Computed values

| Formula | Case | Functional | Remark | Work function change upon coating [eV] |
|---|---|---|---|---|
| bare (110)-oriented copper surface | ordered monolayer of the phosphonic acid C8H19O3P (R-PO(OH)2 → RPO3H* + ½ H2, R = octyl), 4.46 molecules/nm², 2 per cell | BEEF-vdW on rev-vdW-DF2 geometries | this kind of calculation missed its lab check; such changes were mostly too negative; a thicker slab binds a little more weakly | -0.30 |